Simulation summary

Task: estimate the rev-vdW-DF2 result for MoOI2(ads) on Si-precovered Mo(110) with an Si areal density of 14.3 × 10^14 cm⁻² (1.12 nm² surface supercell) (remark: the surface itself rearranges).
Answer: Bader charge on the adsorbate (net) -1.75 e, adsorption-induced work function change -0.23 eV and harmonic ν_max of the adsorbate 540 cm-1

Q: What does r2SCAN+rVV10 give for vacancy-compensated Be-doped Pca2₁ HfO2, Be on 3.12% of cation sites and vacancies on 1.56% of O sites (σ = 0, Hf31BeO63 SQS (one configuration), monodomain, direction 1 = longest axis, direction 3 = +P defined from the fluorite structure) (remark: not checked against measurements)?
A: The d33 is -3.0 pm/V, the d31 is -2.5 pm/V, the d32 is -1.9 pm/V, the d15 is -2.0 pm/V, the d24 is 5.9 pm/V and the effective piezoelectric coefficient d33,f of a clamped film along c is -4.35 pm/V.

Task: estimate the DFT (PBEsol) result for wurtzite ZnO with Li on 8.33% of the cation sites and Sc on 8.33% of the cation sites (stress-free, one quasi-random Zn40Li4Sc4O48 cell) (remark: not checked against measurements).
Answer: open-circuit longitudinal sound velocity along the c axis 5.67 km/s

Q: What does r2SCAN+rVV10 give for Pca2₁ Hf0.5Zr0.5O2 with an uncompensated oxygen-vacancy concentration of 3.12% of the O sublattice (film orientation (001), biaxial strain +2%, alloy model: one Hf16Zr16O62 SQS, domain state: single, tensor axes: 1 = long axis, 3 = P direction from the fluorite reference) (remark: not checked against measurements)?
A: The elastic stiffness coefficient c44 (Voigt notation) is 87 GPa, the elastic stiffness coefficient c55 (Voigt notation) is 80 GPa and the elastic stiffness coefficient c66 (Voigt notation) is 113 GPa.

Task: estimate the rev-vdW-DF2 result for an adsorbed palladium cluster of 5 atoms on clean GaN(10-10) (without surface reaction) (remark: the same calculation in r2SCAN+rVV10 missed its lab check).
Answer: energy of the heaped or upright form less the flat-lying form 0.06 eV

Q: What does DD-PBE0 on HSE06 geometries give for the N_{Si}–Sn_{Si} complex in Si (charge 0, spin 1/2, about C3v symmetry, nucleus: Si with 1 N at 1.87 Å and 3 Si at 2.36 to 2.43 Å, 3.61 Å from the atom with the most spin, mean of 3 alike)?
A: The Voronoi spin population of the atom is 0.032 electrons.

Task: estimate the harmonic transition-state theory on RPBE//rev-vdW-DF2 result for the reaction cyclo[CH2CH2CH2CH2CHCH]* → cyclo[CH2CH2CH2CHCHCH]* + H* on Al-terminated RuAl(100).
Answer: log₁₀ of the forward rate constant k_f (s⁻¹) at 200 °C 5.2, log₁₀ of the forward rate constant k_f (s⁻¹) at 300 °C 6.6, log₁₀ of the forward rate constant k_f (s⁻¹) at 400 °C 7.6, log10 k_b (s⁻¹ per site, unit coverages) at 300 °C 5.0 and log10 γ at 300 °C, γ = reaction probability per gas-surface collision -11.5

Task: estimate the CCSD(T)//ωB97X-D3(BJ) result for dissociative ionization of gaseous MnO3Cl by electron impact to give rearranged MnO3⁺, neutral Cl and 2 outgoing electrons (remark: not checked against measurements; a large triples correction).
Answer: thermodynamic threshold energy at 0 K 14.53 eV